Crystal  Symmetry  Case  Functional  Remark  Result
Cu₂SiSe₃  Cc  -  DFT-PBEsol  -  average electron effective mass 0.06 m0
NbSn₄S₆Se₄  P3m1  shear strain of +1.2% between the [112̄0] and [11̄00] directions  rMS-RPBEl  -  near-Fermi-level density of states (DOS, window half-width ≈ 0.4 eV) 0.169 states/eV per atom
RbMg₄As₃  P4/mmm  in the unit cell of RbMg₄Sb₃  DFT-HSE06  -  calculated band gap Eg 1.45 eV
LiCu3ZrTe4  P-43m  -  r2SCAN-L  doubtful: it includes the strain energy of another functional's geometry  ΔHf -0.55 eV per atom
La3YLu2O9  P3m1  -1% biaxial strain in the (10-10) plane  DFT-r2SCAN  -  calculated band gap Eg 4.10 eV
SnPtS3Te  P3m1  -  r2SCAN+rVV10  -  unit-cell parameter a 3.688 Å; c 11.70 Å; density ρ 6.477 g/cm^3; average nearest-neighbor distance 2.554 Å; shortest center-to-vertex distance in the Pt coordination polyhedron 2.423 Å; largest Pt–ligand distance in the first coordination shell 2.426 Å
LiTaO₂  P3m1  P3m1 atomic arrangement with 38% mixed pairs  DFT-PBEsol  -  calculated band gap Eg 0.00 eV
CuPd4In  Cmmm  -  PET-OMat-S (machine-learned potential)  -  atomic volume 15.5 Å³ per atom